DFT results

| compound | symmetry | method | remark | heat of formation [eV/atom] | measured |
|---|---|---|---|---|---|
| TiSi2N4 | Cc, no. 9 | PBE | - | -1.02 | - |
| Si5Ge7 | C2 | LDA | doubtful: it includes the strain energy of another functional's geometry | 0.15 | - |
| cubic CaF2 | - | vdW-DF | - | -4.43 | formation enthalpy = -1219.6 kJ/mol (fluorite, 298 K) |
| Cd5HgTe6 | P3m1, no. 156 | LDA | - | -0.33 | - |
| Lu2In3Sn3 | Pmm2, no. 25 | PET-OMAD-S (machine-learned potential) | - | -0.41 | - |
| YIn2Al2N5 | Cm, no. 8 | PET-OMAD-S+D3(BJ) (machine-learned potential) | - | -0.90 | - |
| ScFeO3 | R-3, no. 148 | WC | doubtful: it includes the strain energy of another functional's geometry | -2.35 | - |
| CuAgCl2 | P4/mmm, no. 123 | PBEsol | - | -0.28 | - |
| Cd4Zn4Te7Se | P3m1, no. 156 | PET-OMat-S (machine-learned potential) | - | -0.48 | - |
| Cs2GeSnCl6 | P4/mmm | PBE | - | -1.59 | - |
| Eu2InGaO5 | Ima2 | PBE+U | - | -2.59 | - |
| NbAg | Cmmm | PET-OMAD-S (machine-learned potential) | - | 0.22 | - |
| Mo2SSe2Te | P3m1, no. 156 | LDA | - | -0.68 | - |
| IrPt2PdSi4 | Pm, no. 6 | r2SCAN | doubtful: it includes the strain energy of another functional's geometry | -0.70 | - |
| SiC3O8 | P3m1, no. 156 | SevenNet-l3i5 (machine-learned potential) | doubtful: it relaxed to a cell whose proportions differ from the given one's by over 8% | -1.10 | - |
| Ta2NbN3 | P-6m2 | PBEsol | - | -1.18 | - |
| PbSi5N8 | Pm | PBE | - | -0.55 | - |
| Cd6S4SeTe | P3m1 | PBE | - | -0.62 | - |
| Cu3In2AlO6 | C2/m, no. 12 | PBEsol | - | -1.45 | - |
| keatite (SiO2) | - | PBEsol | - | -2.88 | SiO2 (α): formation enthalpy = -910.86 kJ/mol (298 K) |
| NaBiHf2O6 | Fm-3m, no. 225 | r2SCAN | - | -2.78 | - |
| ZnLa2O4 | I4/mmm, no. 139 | PBEsol | - | -2.85 | - |
| BeCdZnTe3 | P3m1 | SevenNet-0+D3(BJ) (machine-learned potential) | - | -0.31 | - |
| CoAu2O4 | Pnma, no. 62 | PBE+U | - | -0.65 | - |